r2SCAN+rVV10 predicts that K4NpS5 (I4/m) has a formation energy from the elements of -1.39 eV atom⁻¹. r²SCAN gives rhombohedral Sr$_{2}$Pd$_{6}$SiB (R-3m) an ε$_{2}$^inter(3 eV) of 9.3 and an ε$_{2}$^inter(5 eV) of 4.6. r²SCAN predicts that tetragonal SrMgIr$_{2}$Si (P4/nmm) has an ε$_{2}$^inter(3 eV) of 12 and an ε$_{2}$^inter(5 eV) of 5.2. r²SCAN predicts that trigonal Fr$_{3}$Cm(PO$_{4}$)$_{2}$ (P-3m1) has an electron DOS mass m$_{de}$ of 25 m0, an effective density of states at the conduction band edge at 300 K of 3.1e+21 per cm³, an E(next same-spin CB) − E(lowest CB) of 0.18 eV, a m$_{h}$ of 11 m0, a density of states effective mass of holes of 11 m0 and an effective density of states at the valence band edge at 300 K of 8.9e+20 per cm³. r2SCAN+rVV10 predicts that LaSnTe (I4/mmm) has a spectral reflectance R(λ) at 450 nm of 40 %, a spectral reflectance R(λ) at 550 nm of 29 %, a spectral reflectance R(λ) at 633 nm of 38 % and a spectral reflectance R(λ) at 650 nm of 39 %. r²SCAN gives hexagonal YPd$_{3}$Zn$_{2}$ (P6$_{3}$/mmc) an intraband plasma frequency of 5.22 eV, a Fermi velocity v$_{F}$ (rms) of 6.30 ×10⁵ m/s, a ρ$_{0}$ × λ of 12.3 ×10⁻¹⁶ Ω m², a lowest Drude plasma frequency of 4.64 eV, a highest plasma frequency ω$_{p}$ in any direction of 5.49 eV and a resistivity–mean free path product along the best axis of 10.8 ×10⁻¹⁶ Ω m². r²SCAN gives monoclinic Nd$_{5}$Cu$_{5}$O$_{13}$ (P2/m) a Nd-5d N(E$_{F}$) per eV per Nd atom of 0.007, a Cu-3d N(E$_{F}$) per eV per Cu atom of 0.25 and an O-2p N(E$_{F}$) per eV per O atom of 0.10. r2SCAN+rVV10 gives orthorhombic C$_{7}$H$_{7}$NO$_{4}$Se (P2$_{1}$2$_{1}$2$_{1}$) an average Bader volume per C atom of 9.4 Å3, an average Bader volume per H atom of 3.7 Å3, an average Bader volume per O atom of 17.3 Å3, an average Bader volume per N atom of 16.0 Å3 and an average Bader volume per Se atom of 18.1 Å3. r²SCAN gives monoclinic NaTl(SO$_{4}$)$_{2}$ (C2/m) a convex hull distance ΔE$_{hull}$ of 0.0 meV/atom, an E$_{coh}$ per atom of 4.12 eV atom⁻¹, a theoretical density of 4.29 g/cm³ and a formation energy with SOC of -1.463 eV atom⁻¹. r2SCAN+rVV10 gives Ho6MnBi2 (P-62m) a mean Bader effective charge Q$_{B}$ of Ho of 1.05 e, a mean Bader effective charge Q$_{B}$ of Mn of -2.40 e and a mean Bader effective charge Q$_{B}$ of Bi of -1.95 e. r²SCAN gives Zr2Ni2Rh4B (I4/mmm) a modulus of the boron nuclear quadrupole coupling e²Qq/h of 0.209 MHz and a highest ν$_{NQR}$(B) of 0.104 MHz. r²SCAN predicts that tetragonal SrMg$_{3}$GeN$_{4}$ (I4$_{1}$/a) has a CBM effective mass of 0.27 m0.